According to HSE06, a bismuth atom occupying a gallium lattice site in ZnInGaO4 [#160] (remark: a further charge may be stable) has a most positive stable charge of 2 e and a lowest thermodynamically stable charge state of 0.00 e.